Computed values

Fr4Ag3Cl10 (space group I4/mmm) by r²SCAN+rVV10 => ΔEf -1.5 eV/atom
CaMg2Cu (space group Cmcm) by r2SCAN => ΔEf -0.1 eV/atom
Pd5Ag7 (space group C2/m) by r2SCAN => ΔEf -0.1 eV/atom
Pt6AgB3 (space group Cm) by r2SCAN => ΔEf -0.2 eV/atom
KLu(SeO4)2 (space group R-3) by r2SCAN => ΔEf -1.7 eV/atom
CsAg2AsO4 (space group I-42m) by r2SCAN => ΔEf -1.1 eV/atom
ScTaV2O6 (space group R3) by r²SCAN+U => ΔEf -3.0 eV/atom
Cs2Te2 (space group P-62m) by r²SCAN+rVV10 => ΔEf -1.1 eV/atom
ScPd4Zn5 (space group P4/mmm) by r2SCAN => ΔEf -0.5 eV/atom
Ag4S2F3 (space group C2/c) by r2SCAN => ΔEf -0.8 eV/atom
Ca10(PO4)6S (space group P-3) by r2SCAN => ΔEf -3.1 eV/atom
C22H12MnO8 (space group P-1) by r²SCAN+rVV10 => ΔEf -0.4 eV/atom